First-principles data

| Crystal | Space group | Functional | Magnetization M [μB per atom] |
|---|---|---|---|
| rhombohedral Co9Ni8Th2 | #166 | r2SCAN | 0.94 |
| orthorhombic F3Ni2O | #38 | HSE06 | 0.00 |